Substitutional chlorine on the sulfur site (site 5 of 6) in HgZn5S6 (P3m1, #156) (1 of 24 replaced) was studied in r2SCAN+D3(BJ)-ATM, where its ΔE_sub equals 1.3 eV.